FeCu2Al4 (Fmmm) was studied in vdW-DF-cx, where its DOS within ~0.4 eV of EF equals 0.479 states/eV per atom.